Calculated properties

Cs2Ag2UTe4 (space group C2/m) / r²SCAN+rVV10 / electron effective mass 3.10 m₀
KHg2CoO4 (space group I222) / r²SCAN+U / electron effective mass 0.80 m₀
Rb3Ce2AcS6 (space group C2/m) / r²SCAN+rVV10 / electron effective mass 5.70 m₀
Rb2TaBr4Cl2 (space group C2/m) / r²SCAN+rVV10 / electron effective mass 4.30 m₀
Ba3RuO6 (space group P21/c) / r2SCAN / electron effective mass 5.90 m₀
FrTiTe2 (space group C2/c) / r²SCAN+rVV10 / electron effective mass 1.70 m₀
RbFe(SeO3)(SeO4) (space group R-3m) / r²SCAN+U / electron effective mass 5.40 m₀
KCrH4 (space group P-1) / r2SCAN / electron effective mass 4.10 m₀
Cs2LiAlBr6 (space group Fm-3m) / r²SCAN+rVV10 / electron effective mass 0.42 m₀
Na2Ag2US4 (space group C2/m) / r2SCAN / electron effective mass 4.00 m₀
Sr2ZnO3 (space group C2/c) / r2SCAN / electron effective mass 0.39 m₀
SrAgSCl (space group R-3m) / r²SCAN+rVV10 / electron effective mass 0.44 m₀
K2PbSnTe4 (space group I-42m) / r²SCAN+rVV10 / electron effective mass 0.36 m₀
NdY3S6 (space group P21/m) / r2SCAN / electron effective mass 0.75 m₀
MnGa2AlS6 (space group C2/c) / r2SCAN / electron effective mass 1.20 m₀
C18H22MgO14 (space group P-1) / r²SCAN+rVV10 / electron effective mass 2.80 m₀
LaRh(BO3)2 (space group R-3) / r2SCAN / electron effective mass 2.00 m₀
Na2TlGaSe4 (space group I-42m) / r²SCAN+rVV10 / electron effective mass 0.59 m₀
MgRhF5 (space group C2/c) / r2SCAN / electron effective mass 2.80 m₀
NaSr2Cd2Sb3 (space group Pnma) / r²SCAN+rVV10 / electron effective mass 0.28 m₀
PaGeO4F (space group C2/m) / r2SCAN / electron effective mass 39.00 m₀
RbUGeO5 (space group C2/c) / r²SCAN+U / electron effective mass 3.40 m₀
Er2S3 (space group Pnma) / r2SCAN / electron effective mass 0.45 m₀
rhombohedral SbI3 (space group R-3) / r²SCAN+rVV10 / electron effective mass 1.00 m₀
Mg3B7O13Br (space group F-43c) / r2SCAN / electron effective mass 0.58 m₀
Cs2SiS3 (space group C2/m) / r²SCAN+rVV10 / electron effective mass 1.50 m₀
Zn3BeTe4 (space group P-43m) / r²SCAN+rVV10 / electron effective mass 0.29 m₀
RbMnPuS3 (space group Cmcm) / r²SCAN+rVV10 / electron effective mass 1.20 m₀
Cs3Ca2I2Br5 (space group I4/mmm) / r²SCAN+rVV10 / electron effective mass 0.73 m₀
LaInO3 (space group R-3c) / r2SCAN / electron effective mass 0.52 m₀
RbPaO2S (space group P4mm) / r2SCAN / electron effective mass 9.80 m₀
MgB2S4O16 (space group C2/c) / r2SCAN / electron effective mass 0.64 m₀